CaGeO3 (space group C2/c, no. 15)
functional: r2SCAN meta-GGA
gap slope with pressure: 40.1 meV/GPa
computed gap slope with log volume: -3.68 eV
computed least direct gap slope with log volume: -3.65 eV
hydrostatic bulk modulus: 91.7 GPa
lab value: CaGeO3 (perovskite): bulk modulus = 198 GPa (adiabatic aggregate value)

IrF5 (space group C2/c, no. 15)
functional: r²SCAN+rVV10
gap slope with pressure: -9.8 meV/GPa
computed gap slope with log volume: 0.23 eV
computed least direct gap slope with log volume: 0.18 eV
log moment slope with log volume: 0.09
hydrostatic bulk modulus: 23.6 GPa

TlScS2 (space group P63/mmc, no. 194)
functional: r2SCAN meta-GGA
gap slope with pressure: -9.0 meV/GPa
computed gap slope with log volume: 0.50 eV
computed least direct gap slope with log volume: 1.78 eV
hydrostatic bulk modulus: 55.5 GPa

Ba3(BO3)P (space group P63/mmc, no. 194)
functional: r2SCAN meta-GGA
gap slope with pressure: -63.5 meV/GPa
computed gap slope with log volume: 2.93 eV
computed least direct gap slope with log volume: 1.13 eV
hydrostatic bulk modulus: 46.1 GPa

Ba3CrZr2O9 (space group C2/m)
functional: r²SCAN+U
gap slope with pressure: -0.1 meV/GPa
computed gap slope with log volume: 0.02 eV
computed least direct gap slope with log volume: 0.02 eV
log moment slope with log volume: 0.61
hydrostatic bulk modulus: 165 GPa

LaTaO4 (space group P2/c, no. 13)
functional: r2SCAN meta-GGA
gap slope with pressure: 7.4 meV/GPa
computed gap slope with log volume: -1.05 eV
computed least direct gap slope with log volume: -0.99 eV
hydrostatic bulk modulus: 142 GPa

Bi2SeS2 (space group R-3m)
functional: r²SCAN+rVV10
gap slope with pressure: -137 meV/GPa
computed gap slope with log volume: 4.23 eV
computed least direct gap slope with log volume: 4.23 eV
hydrostatic bulk modulus: 30.8 GPa

BaPr2Sc2O7 (space group P42/mnm, no. 136)
functional: r2SCAN meta-GGA
remark: 4f levels left out
gap slope with pressure: 17.9 meV/GPa
computed gap slope with log volume: -2.60 eV
computed least direct gap slope with log volume: -2.09 eV
hydrostatic bulk modulus: 145 GPa

In4S3 (space group Pnnm, no. 58)
functional: r²SCAN+rVV10
gap slope with pressure: -67.9 meV/GPa
computed gap slope with log volume: 2.38 eV
computed least direct gap slope with log volume: 1.63 eV
hydrostatic bulk modulus: 35.0 GPa

AuGeP (space group C2, no. 5)
functional: r2SCAN meta-GGA
gap slope with pressure: -2.6 meV/GPa
computed gap slope with log volume: 0.20 eV
hydrostatic bulk modulus: 77.3 GPa

TiS3 (space group Cmcm, no. 63)
functional: r²SCAN+rVV10
gap slope with pressure: -18.4 meV/GPa
computed gap slope with log volume: 0.67 eV
computed least direct gap slope with log volume: 0.67 eV
hydrostatic bulk modulus: 36.6 GPa

Ca2ZnSbAs (space group P21/m, no. 11)
functional: r²SCAN+rVV10
gap slope with pressure: -43.6 meV/GPa
computed gap slope with log volume: 1.47 eV
computed least direct gap slope with log volume: 2.58 eV
hydrostatic bulk modulus: 33.7 GPa

Cu2MgO4 (space group Cmcm)
functional: r2SCAN meta-GGA
gap slope with pressure: -3.1 meV/GPa
computed gap slope with log volume: 0.59 eV
computed least direct gap slope with log volume: -0.12 eV
log moment slope with log volume: 0.41
hydrostatic bulk modulus: 186 GPa

YbO(OH) (space group P21/m, no. 11)
functional: r2SCAN meta-GGA
gap slope with pressure: 5.4 meV/GPa
computed gap slope with log volume: -0.65 eV
computed least direct gap slope with log volume: -0.81 eV
log moment slope with log volume: 0.00
hydrostatic bulk modulus: 122 GPa

Mn2Ti3O8 (space group C2/m, no. 12)
functional: r²SCAN+U
gap slope with pressure: -17.9 meV/GPa
computed gap slope with log volume: 2.73 eV
computed least direct gap slope with log volume: 2.84 eV
log moment slope with log volume: 0.07
hydrostatic bulk modulus: 152 GPa

Ag2VF7 (space group C2/c, no. 15)
functional: r2SCAN meta-GGA
gap slope with pressure: -47.9 meV/GPa
computed gap slope with log volume: 1.40 eV
computed least direct gap slope with log volume: 1.40 eV
hydrostatic bulk modulus: 29.1 GPa

ZnMn3F8 (space group C222, no. 21)
functional: r²SCAN+U
gap slope with pressure: 2.9 meV/GPa
computed gap slope with log volume: -0.14 eV
computed least direct gap slope with log volume: -0.23 eV
log moment slope with log volume: 0.04
hydrostatic bulk modulus: 47.4 GPa

BaPr2ZnS5 (space group I4/mcm, no. 140)
functional: r2SCAN meta-GGA
remark: 4f levels left out
gap slope with pressure: -27.7 meV/GPa
computed gap slope with log volume: 1.82 eV
computed least direct gap slope with log volume: 1.82 eV
hydrostatic bulk modulus: 65.8 GPa

Y2CuS4 (space group P21/c)
functional: r2SCAN meta-GGA
gap slope with pressure: -17.1 meV/GPa
computed gap slope with log volume: 1.01 eV
hydrostatic bulk modulus: 59.4 GPa

SrSeF6 (space group R-3m, no. 166)
functional: r2SCAN meta-GGA
gap slope with pressure: -10.1 meV/GPa
computed gap slope with log volume: 0.64 eV
computed least direct gap slope with log volume: 0.51 eV
hydrostatic bulk modulus: 63.2 GPa

alpha-FeC2O4·2H2O
functional: r²SCAN+U+rVV10
gap slope with pressure: -78.4 meV/GPa
computed gap slope with log volume: 1.59 eV
computed least direct gap slope with log volume: 1.59 eV
log moment slope with log volume: 0.01
hydrostatic bulk modulus: 20.3 GPa

BiInSe2 (space group R3m, no. 160)
functional: r²SCAN+rVV10
gap slope with pressure: -195 meV/GPa
computed gap slope with log volume: 5.62 eV
computed least direct gap slope with log volume: 5.62 eV
hydrostatic bulk modulus: 28.8 GPa

Ba3LaNb3O12 (space group R3m)
functional: r2SCAN meta-GGA
gap slope with pressure: 14.9 meV/GPa
computed gap slope with log volume: -1.90 eV
computed least direct gap slope with log volume: -1.90 eV
hydrostatic bulk modulus: 127 GPa

CdInPS (space group R3m, no. 160)
functional: r²SCAN+rVV10
gap slope with pressure: 56.3 meV/GPa
computed gap slope with log volume: -3.75 eV
computed least direct gap slope with log volume: -3.75 eV
hydrostatic bulk modulus: 66.5 GPa

Sr3GeO5 (space group P-43m, no. 215)
functional: r2SCAN meta-GGA
gap slope with pressure: 24.7 meV/GPa
computed gap slope with log volume: -2.23 eV
computed least direct gap slope with log volume: -2.23 eV
hydrostatic bulk modulus: 90.4 GPa

Eu(BH4)2 (space group Pbcn, no. 60)
functional: r2SCAN meta-GGA
gap slope with pressure: -67.8 meV/GPa
computed gap slope with log volume: 1.51 eV
computed least direct gap slope with log volume: 1.27 eV
log moment slope with log volume: 0.01
hydrostatic bulk modulus: 22.3 GPa

C9H9ClO3 (space group P21)
functional: r²SCAN+rVV10
gap slope with pressure: -152 meV/GPa
computed gap slope with log volume: 1.74 eV
computed least direct gap slope with log volume: 1.50 eV
hydrostatic bulk modulus: 11.5 GPa

BaCu2SiS4 (space group I222, no. 23)
functional: r2SCAN meta-GGA
gap slope with pressure: -94.2 meV/GPa
computed gap slope with log volume: 3.13 eV
computed least direct gap slope with log volume: 3.13 eV
hydrostatic bulk modulus: 33.2 GPa

beta-K2SO4-type Rb2ZnBr4
functional: r²SCAN+rVV10
gap slope with pressure: 34.8 meV/GPa
computed gap slope with log volume: -0.50 eV
computed least direct gap slope with log volume: -0.50 eV
hydrostatic bulk modulus: 14.4 GPa

Cs2TlPaS4 (space group P2/m, no. 10)
functional: r²SCAN+rVV10
gap slope with pressure: -106 meV/GPa
computed gap slope with log volume: 3.51 eV
computed least direct gap slope with log volume: 3.01 eV
hydrostatic bulk modulus: 33.2 GPa

Cu2ScInO4 (space group P-3m1)
functional: r2SCAN meta-GGA
gap slope with pressure: 24.3 meV/GPa
computed gap slope with log volume: -3.36 eV
computed least direct gap slope with log volume: -4.33 eV
hydrostatic bulk modulus: 138 GPa

CuMgTi(PO4)3 (space group R3c, no. 161)
functional: r2SCAN meta-GGA
gap slope with pressure: 28.2 meV/GPa
computed gap slope with log volume: -3.83 eV
computed least direct gap slope with log volume: -3.94 eV
log moment slope with log volume: -0.14
hydrostatic bulk modulus: 136 GPa